Calculated properties

K2Rb2OI2 [No. 139], V_O defect, optimal growth conditions for forming the defect by r²SCAN+rVV10 with HSE06 band edges (remark: further charges may be stable) => formation energy for EF in the middle of the band gap 0.07 eV
MgCdZn2O4 [I-42m], (102) surface, ending in O over MgCdZn2O2, from the bulk band edges by HSE06 hybrid DFT => E_vac − E_CBM 4.20 eV
wurtzite cadmium telluride [No. 186], Sb_Te defect, optimal growth conditions for forming the defect by r²SCAN+rVV10 with HSE06 band edges (remark: further charges may be stable) => E_form at the VBM (q = +2) 1.70 eV, E_form at the VBM (q = +1) 1.26 eV, E_form at the VBM (q = 0) 0.94 eV, E_form at the VBM (q = -1) 1.41 eV
kesterite-type CZGSe(110), terminated by CuGeSe2 over CuZnSe2, from the bulk band edges by HSE06 hybrid DFT => valence band maximum below the vacuum level 5.34 eV